Q: What does LAK give for HfGa2 (space group I41/amd) (relaxed using the r2SCAN functional)?
A: The Fermi velocity averaged over the Fermi surface is 6.82 ×10⁵ m/s.

Task: estimate the HSE06 result for fluorite-type AuIn2 (relaxed using the r2SCAN functional).
Answer: Fermi velocity averaged over the Fermi surface 14.2 ×10⁵ m/s

Task: estimate the r²SCAN result for Pd13Tl9 (space group P-3m1) (relaxed using the r2SCAN functional).
Answer: Fermi velocity averaged over the Fermi surface 5.40 ×10⁵ m/s

Task: estimate the r2SCAN + SOC result for La2Ni5B4 (space group C2/m) (r2SCAN structure, axes b < c < a).
Answer: Fermi velocity averaged over the Fermi surface 3.14 ×10⁵ m/s

Q: What does LAK give for SrCu2Sn2 (space group C2/m) (r2SCAN-optimized geometry with lattice parameters b < c < a)?
A: The Fermi velocity averaged over the Fermi surface is 7.94 ×10⁵ m/s.

Q: What does HSE06 give for Cu2As (space group P4/nmm) (relaxed using the r2SCAN functional)?
A: The Fermi velocity averaged over the Fermi surface is 10.1 ×10⁵ m/s.

Task: estimate the r2SCAN + SOC result for rock-salt lanthanum monosulphide (space group Fm-3m) (relaxed using the r2SCAN functional) (remark: without dispersion, so weakly bound layers or chains may lie too far apart).
Answer: Fermi velocity averaged over the Fermi surface 7.87 ×10⁵ m/s

Q: What does HSE06 give for Li4RhH5 (space group I4/mmm) (relaxed using the r2SCAN functional)?
A: The Fermi velocity averaged over the Fermi surface is 7.49 ×10⁵ m/s.

Q: What does r²SCAN give for dipalladium silicide (Pd2Si) (space group P-62m) (relaxed using the r2SCAN functional)?
A: The Fermi velocity averaged over the Fermi surface is 7.74 ×10⁵ m/s.

Q: What does GGA-PBEsol give for K4Au7Ge2 (space group R-3m) (relaxed using the r2SCAN functional)?
A: The Fermi velocity averaged over the Fermi surface is 5.59 ×10⁵ m/s.

Task: estimate the HSE06 result for LaRh (space group Cmcm) (geometry optimized at the r²SCAN level, axis convention a < c < b).
Answer: Fermi velocity averaged over the Fermi surface 6.43 ×10⁵ m/s

Task: estimate the r2SCAN + SOC result for Pd2PbBi (space group Cm) (r2SCAN structure, axes c < a < b).
Answer: Fermi velocity averaged over the Fermi surface 5.93 ×10⁵ m/s

Task: estimate the GGA-PBEsol result for Lu2MgGe2 (space group P4/mbm) (relaxed using the r2SCAN functional).
Answer: Fermi velocity averaged over the Fermi surface 5.18 ×10⁵ m/s

Q: What does HSE06 give for Li2La2Si3 (space group Cmcm) (geometry optimized at the r²SCAN level, axis convention a < c < b)?
A: The Fermi velocity averaged over the Fermi surface is 5.13 ×10⁵ m/s.

Q: What does LAK give for PdAsSe (space group P213) (relaxed using the r2SCAN functional)?
A: The Fermi velocity averaged over the Fermi surface is 4.19 ×10⁵ m/s.

Task: estimate the LAK result for TaIrSi (space group Pnma) (r2SCAN structure, axes b < a < c).
Answer: Fermi velocity averaged over the Fermi surface 3.73 ×10⁵ m/s